Computed values

When a Pb<sub>Si</sub> center (site 1 of 2) in ordered Sn<sub>0.25</sub>Si<sub>0.25</sub>Ge<sub>0.5</sub> (space group #115) (1-in-8 replacement) is calculated with SevenNet-0 (machine-learned potential), the substitution energy is 0.73 eV.
When As substituting for S (next to 1 Ag, 2 Y and 1 Zr) in YAgZrS4 (space group Imma) (1 in 16) is calculated with r2SCAN+D3(BJ)-ATM, the substitution energy is 3.13 eV.